r2SCAN with semicore states gives an O atom (bonded to 3 Ga at 1.89 to 1.92 Å) in amorphous InGaZnO4 of low density (4.75 g/cm³) (defect-free, quenched sample 8) (remark: such values missed their lab check; a learned potential made the glass) a quadrupole coupling C_Q of ¹⁷O of 6.30 MHz. r2SCAN with semicore states predicts that an O atom (bonded to 1 Ga and 3 Zn at 1.97 to 2.11 Å) in a-In–Ga–Zn–O with cation ratio In:Ga:Zn = 4:2:3 (sample 5, generated by quenching, no defect introduced) (remark: such values missed their lab check; a learned potential made the glass) has a quadrupole coupling C_Q of ¹⁷O of 4.34 MHz. r²SCAN predicts that an O atom (bonded to 3 In at 2.05 to 2.18 Å) in a-In–Ga–Zn–O with cation ratio In:Ga:Zn = 3:1:2 (sample 3, generated by quenching, no defect introduced) (remark: such values missed their lab check; a learned potential made the glass) has a quadrupole coupling C_Q of ¹⁷O of -1.76 MHz and a field-gradient asymmetry η of 0.72. HSE06 on r2SCAN geometries gives an O atom (bonded to 2 Ga and 1 Zn; 3.72 Å from the defect) at an O vacancy (charge +2; the missing O was bonded to 4 Zn; nearest metals Zn at 2.3 Å, Zn at 2.7 Å, Zn at 2.8 Å, Zn at 3.4 Å and Zn at 3.7 Å) in amorphous gallium-zinc oxide (1:5 Ga:Zn) (remark: such values missed their lab check; a learned potential made the glass) a quadrupole coupling C_Q of ¹⁷O of 5.40 MHz. LAK on r2SCAN geometries predicts that an O atom (bonded to 2 In and 2 Zn; 2.77 Å from the defect) at interstitial H (charge +1; as a hydroxyl; nearest metals Zn at 2.5 Å, Zn at 2.7 Å, Ga at 2.8 Å, In at 2.8 Å and In at 2.9 Å) in a-In–Ga–Zn–O with cation ratio In:Ga:Zn = 2:2:1 (remark: such values missed their lab check; a learned potential made the glass) has a quadrupole coupling C_Q of ¹⁷O of 1.99 MHz. HSE06 on r2SCAN geometries predicts that an O atom (bonded to 3 Ga at 1.83 to 1.89 Å) in a-Ga2O3 (sample 2, generated by quenching, no defect introduced) (remark: such values missed their lab check; a learned potential made the glass) has a quadrupole coupling C_Q of ¹⁷O of 6.09 MHz. HSE06 on r2SCAN geometries predicts that an O atom (bonded to 3 In and 1 Ga; 2.49 Å from the defect) at an O vacancy holding one H (charge -1; as H on metal; the missing O was bonded to 2 In and 2 Ga; nearest metals Ga at 2.0 Å, In at 2.1 Å, In at 2.2 Å, Ga at 2.2 Å and In at 3.5 Å) in a-In–Ga–Zn–O with cation ratio In:Ga:Zn = 3:2:1 (remark: such values missed their lab check; a learned potential made the glass; metals trap two of the electrons, and in HSE06 such forms are almost never as stable as charge +1) has a quadrupole coupling C_Q of ¹⁷O of -3.66 MHz. HSE06 on r2SCAN geometries gives an O atom (bonded to 3 In and 1 Ga; 2.01 Å from the defect) at interstitial H (charge -1; as a hydroxyl; nearest metals Zn at 2.3 Å, Zn at 2.5 Å, In at 2.5 Å, In at 2.8 Å and Ga at 3.0 Å) in a-In–Ga–Zn–O with cation ratio In:Ga:Zn = 3:1:1 (remark: such values missed their lab check; a learned potential made the glass; metals trap two of the electrons, and in HSE06 such forms are almost never as stable as charge +1; includes a lasting rearrangement of the glass) a quadrupole coupling C_Q of ¹⁷O of 1.57 MHz. HSE06 on r2SCAN geometries gives an O atom (bonded to 1 In and 2 Zn; 1.72 Å from the defect) at interstitial H (charge +1; as a hydroxyl; nearest metals In at 2.5 Å, In at 2.7 Å, In at 2.7 Å, Zn at 2.8 Å and Zn at 2.9 Å) in amorphous indium-zinc oxide (1:1 In:Zn) (remark: such values missed their lab check; a learned potential made the glass; includes a lasting rearrangement of the glass) a quadrupole coupling C_Q of ¹⁷O of -3.40 MHz. HSE06 on r2SCAN geometries predicts that an O atom (bonded to 2 In and 1 Ga; 2.44 Å from the defect) at an O vacancy holding two H (charge 0; as two H on metals; the missing O was bonded to 2 Ga and 1 Zn; nearest metals Ga at 1.7 Å, Zn at 2.0 Å, Ga at 2.0 Å, Ga at 3.1 Å and In at 3.4 Å) in amorphous In-Ga-Zn oxide (In:Ga:Zn = 1:3:2) (remark: such values missed their lab check; a learned potential made the glass) has a quadrupole coupling C_Q of ¹⁷O of 4.78 MHz. LAK on r2SCAN geometries predicts that an O atom (bonded to 1 In and 2 Ga; 3.13 Å from the defect) at interstitial H (charge -1; as H on metal; nearest metals Ga at 1.6 Å, Zn at 2.1 Å, Ga at 2.7 Å, Ga at 3.1 Å and Ga at 3.2 Å) in a-In–Ga–Zn–O with cation ratio In:Ga:Zn = 1:2:1 (remark: such values missed their lab check; a learned potential made the glass; usually not the lowest form at this charge; includes a lasting rearrangement of the glass) has a quadrupole coupling C_Q of ¹⁷O of 4.43 MHz. LAK on r2SCAN geometries gives an O atom (bonded to 1 Ga and 3 Zn; 2.93 Å from the defect) at an O vacancy holding one H (charge -1; as H on metal; the missing O was bonded to 1 Ga and 3 Zn; nearest metals Ga at 1.8 Å, Zn at 1.9 Å, Zn at 2.2 Å, Zn at 2.6 Å and Zn at 3.3 Å) in a-In–Ga–Zn–O with cation ratio In:Ga:Zn = 1:3:6 (remark: such values missed their lab check; a learned potential made the glass; metals trap two of the electrons, and in HSE06 such forms are almost never as stable as charge +1) a quadrupole coupling C_Q of ¹⁷O of 4.69 MHz.